compound & symmetry & case & method & remark & result \\
\hline
La$_{2}$PtAuZn$_{4}$ & Amm2, No. 38 & - & DFT-r2SCAN & - & lattice constant a 7.072 Å; lattice constant b 4.536 Å; lattice constant c 10.06 Å \\
BaSe$_{3}$ & Cmcm, No. 63 & As substituting for Se (5-fold site), on 1 of 24 sublattice sites & DFT-r2SCAN & - & net spin moment of the cell 1 μB; largest spin moment on one atom 0.304 μB \\
Ir$_{2}$AuZn$_{3}$ & P4/mmm, No. 123 & (101) facet, 11.6-Å-thick slab & DFT-r2SCAN & - & density of states within about 0.2 eV of the Fermi level 0.402 states/eV per atom \\
Sr$_{3}$Al$_{2}$MoO$_{9}$ & P$\bar{3}$m1, No. 164 & neutral Mo-on-Al antisite defect, 45-atom cell, chemical potentials of the pure elements & DFT-PBEsol & - & defect formation energy 2.9 eV \\
Nb$_{3}$N$_{2}$ & R$\bar{3}$c, No. 167 & (10$\bar{1}$1) facet, 8.7-Å-thick slab & DFT (LDA) & - & work function 3.2 eV \\
AgCu$_{3}$ & P4/mmm, No. 123 & (110) facet, 9.5-Å-thick slab & r2SCAN+SOC & doubtful: it includes the strain energy of another functional's geometry & surface energy 1.4 J/m² \\
ScFe$_{2}$SiC & Cmcm, No. 63 & - & DFT-PBEsol & - & energy of formation -0.6 eV per atom \\
ordered Cd$_{0.5}$Zn$_{0.5}$S$_{0.125}$Se$_{0.875}$ & P3m1, No. 156 & neutral Cd-site vacancy (site 4 of 4), calculated in a cell of 48 atoms & DFT-r2SCAN & doubtful & net spin moment of the cell 0.191 μB; largest spin moment on one atom 0.042 μB \\
Heusler TiCo$_{2}$Al & - & Ga substituting for Al, on 1 of 8 sublattice sites & DFT-PBEsol & - & substitution energy 0.3 eV \\
TaV$_{3}$Pd$_{4}$ & I4mm, No. 107 & - & PET-OMat-S (machine-learned potential) & - & bulk modulus 181 GPa \\
NaAg$_{2}$AlF$_{6}$ & R$\bar{3}$, No. 148 & - & DFT-r2SCAN & - & lattice constant a 5.623 Å; lattice constant c 13.55 Å \\
Sr$_{2}$Au$_{2}$Sb & Immm, No. 71 & - & PET-OMat-S (machine-learned potential) & - & energy of formation -0.8 eV per atom \\